Computed values

## gaseous Ru(SiHCl2)Cl3
PBE0-D3(BJ)//ωB97X-D3(BJ) results
singlet–triplet gap (ES − ET): 4.4 kJ mol⁻¹

## product complex of the gas-phase ligand exchange Ni(tmeda)Cl2 + SiH2I2 → Ni(tmeda)ClI + SiH2ClI, triplet; tmeda: tetramethylethylenediamine
ωB97X-D3(BJ) results
ΔS(298 K, 1 bar) relative to separated reactants: -171.8 J/(mol K)
Hirshfeld charge of the first reactant fragment: 0.24 e
net spin population (α − β) on the first reactant moiety: 1.93